Computed values

GGA-PBEsol predicts that a (100) slab of AsCu₂NiS₄ [I4̄2m] (5.2 Å film) has a work function φ of 5.2 eV.
GGA-PBEsol predicts that a (010) slab of Cu₂HgIn₂S₅ [Cm] (7.9 Å film) has an electron affinity χ of 4.5 eV.
HSE predicts that a neutral Ca interstitial in Ca2Zn3Ga4Al [P-4m2] (30-atom cell) has an average DOS within approximately ±0.4 eV of the Fermi level of 0.197 states/eV per atom.
SCAN+rVV10 gives the (311) surface of Sr2Rh [Fm-3m] (10.9 Å film) (remark: doubtful: the cells may differ in a second way, such as a distortion that only some of them made, so their differences needn't come from the stated change) a work function φ of 2.5 eV.
DFT-LDA gives a (001) slab of TaTi [P4/nmm] (19.3 Å film) an average DOS within approximately ±0.2 eV of the Fermi level of 1.711 states/eV per atom.
HSE gives a (001) slab of Ge₂NiY [Cmcm] (6.2 Å film) (remark: doubtful: it includes the strain energy of another functional's geometry) an E_surf of 1.2 J/m2.
GGA-PBEsol predicts that ordered LiAlSe₀.₅Te₁.₅ [C2] has an E_form of -0.8 eV atom⁻¹.
r²SCAN gives ordered Cd₀.₅Zn₀.₅GeAs₂ [I4̄] a bulk modulus B0 of 66 GPa.
r2SCAN+D3(BJ)-ATM gives a (010) slab of ordered Sc₀.₆Ga₀.₂Al₀.₂N [Imm2] (8.8 Å film) a VBM depth below vacuum of 4.1 eV.
r²SCAN gives ordered Ba₂Zn₀.₅Cd₀.₅AsSb [Cm] a threshold energy for strong absorption (10 per micrometer) of 1.686 eV, a reflectance at 589 nm of 39.60 %, a real refractive index (589 nm) of 4.064, an extinction coefficient at 589 nm of 1.127, a real refractive index (193 nm) of 1.260 and an extinction coefficient at 193 nm of 1.807.
optB88-vdW gives a silicon-for-phosphorus substitution in In₂MgP₂ [P6₃/mmc] (1 in 16) an average DOS within approximately ±0.4 eV of the Fermi level of 0.153 states/eV per atom.
HSE predicts that a silicon-for-phosphorus substitution (site 3 of 4) in As₃Ga₂In₅P₄ [Cm] (1 in 12) has a calculated widest DOS gap near the Fermi level EF of 0.472 eV and a calculated occupied-unoccupied gap of 0.000 eV.
r²SCAN gives Bi substituting for Pt in CoPt3 [Pm-3m] (1 in 24) (remark: doubtful: it includes the strain energy of another functional's geometry) an energy of substitution of 1.2 eV.
PBEsol+SOC predicts that CsRbNp2Cu2S6 [Amm2] has a calculated energy gap of 0.0 eV.
HSE gives a (101̄0) slab of ordered Sn₀.₂₅Ge₀.₇₅ [R3̄] (9.0 Å film) (remark: doubtful) an average DOS within approximately ±0.2 eV of the Fermi level of 0.230 states/eV per atom.
SevenNet-0 (machine-learned potential) predicts that Co₆Ge₃Mn₂V [Immm] has a highest phonon frequency at q = 0 for the cell used in the calculation of 248.0 cm^-1.
GGA-PBEsol predicts that neutral antisite scandium on the barium sublattice in Ba₂HfO₆Sc [Fm3̄m] (30-atom cell) has an average DOS within approximately ±0.4 eV of the Fermi level of 0.604 states/eV per atom.
GAM predicts that a selenium-for-sulfur substitution in STe₂Zn₃ [P6₃mc] (1 in 8) has a calculated widest DOS gap near the Fermi level EF of 0.691 eV and a calculated occupied-unoccupied gap of 0.691 eV.
HSE predicts that ordered Sr₀.₇₅Ca₀.₂₅Al₂ [P3m1] has an average DOS within approximately ±0.4 eV of the Fermi level of 0.409 states/eV per atom.
GGA-PBEsol gives Cr substituting for Al in beta-Al2TiO5 [Cmcm] (12.5% Cr) (remark: doubtful) a calculated widest DOS gap near the Fermi level EF of 1.526 eV.
DFT-LDA predicts that a (101̄0) slab of Al₃Cu₂NiZr₃ [P6̄2m] (16.9 Å film) has a work function φ of 3.6 eV.
r2SCAN+D3(BJ) predicts that neutral antisite tellurium on the sulfur sublattice (site 2 of 5) in Mo₃S₅Te₃Zr [P3m1] (36-atom cell) has an average DOS within approximately ±0.4 eV of the Fermi level of 0.185 states/eV per atom, a spin polarization around the Fermi energy of 29.89 % and a maximum local spin moment of 0.330 μ_B.
r2SCAN+D3(BJ) gives a 2D sheet of MoNbSe₂Te₂ [Cm] (1 layer) a cleavage energy Ecl of 0.5 J/m2.
r²SCAN predicts that the (010) surface of Au2Cu [Pnma] (4.0 Å film) has a calculated energy gap of 0.0 eV.